Calculated properties

At the GGA-PBEsol level, Au1 Ca1 (Cmcm, orthorhombic) shows a volume of 25 Å³/atom.
At the r²SCAN level, Ag1 Sc1 Se3 Sr1 (Cmcm, orthorhombic) shows a density of 5.471 g/cm³, a mean distance to the nearest neighbour of 2.694 Å, a lattice constant a of 4.082 Å, a lattice constant b of 13.64 Å, a lattice constant c of 10.41 Å and a mean distance from the Sc site to its 6 nearest neighbours of 2.815 Å.
According to rev-vdW-DF2, Ba2CoGa (R3m) (+1% uniaxial strain along [11-20]) has a density of states within about 0.2 eV of the Fermi level of 1.184 states/eV per atom, an energy relative to the unstrained cell of 0.096 meV/atom and a uniaxial stress, positive in tension of 0.103 GPa.
At the GGA-PBEsol level, Sc2 Te1 (I4/mmm, tetragonal) shows an elastic constant C33 of 143.3 GPa, an elastic constant C44 of 33.80 GPa, a Poisson's ratio (Hill average) of 0.297, a longitudinal speed of sound in a polycrystal of 4.813 km/s, a transverse speed of sound in a polycrystal of 2.588 km/s and an elastic Debye temperature of 307.6 K.
According to GGA-PBEsol, CdIn2SnO6 (R3) has a mean electron effective mass of 0.16 m_e.
At the LDA level, C6 Hf2 Ta3 V1 (P3̄m1, trigonal) (remark: doubtful: it includes the strain energy of another functional's geometry) shows a formation energy of -0.8 eV/atom.
At the GGA-PBEsol level, Hg1 Se4 Si1 Tl2 (I4̄2m, tetragonal) (+3% biaxial strain parallel to (100)) shows a calculated smallest direct gap of 0.796 eV.
At the r²SCAN level, Al2 As1 Ga1 P2 (P3m1, trigonal) (at 2 GPa) shows a change in volume of -2.246 %.
At the PET-OMat-S (machine-learned potential) level, Ni3InSn2 (Cmmm) shows a volume of 18 Å³/atom.
According to HSE06+D3(BJ), antimony sulphoiodide (SbSI) (C2/m, monoclinic) has a formation energy of -0.6 eV/atom. As measured, SbSI (phase not stated) has a formation enthalpy of -25.4 kcal/mol (vapour pressure measurement).
According to r²SCAN, Cd5 Mg1 S1 Te5 (P3m1, trigonal) has a lowest optical phonon at the zone centre (negative if imaginary) of 18.94 cm⁻¹.
At the LMBJ level, Mg2 S1 Se1 (I4̄2d, tetragonal) shows a calculated smallest direct gap of 4.405 eV.
According to GGA-PBEsol, Ni6 Sb1 Ta1 (Cmmm, orthorhombic) has a density of states within about 0.2 eV of the Fermi level of 0.530 states/eV per atom, a shear modulus (Hill average) of 81.97 GPa, a Young's modulus (Hill average) of 218.6 GPa, a Poisson's ratio (Hill average) of 0.333, a longitudinal speed of sound in a polycrystal of 5.409 km/s and a transverse speed of sound in a polycrystal of 2.705 km/s.
According to GGA-PBEsol, Ca1 Na2 O2 (P3̄m1, trigonal) (remark: doubtful) has a hole mass (harmonic mean over directions) of 1.887 m_e.
According to r²SCAN, Br6 Li2 P1 Tl1 (R3̄, rhombohedral) has a hole mass (harmonic mean over directions) of 0.559 m_e.
According to PET-OMAD-S (machine-learned potential), Ga1 Rh1 Ti1 Zn1 (I4̄m2, tetragonal) (remark: without LO-TO splitting) has a highest zone-center phonon frequency of 251 cm-1.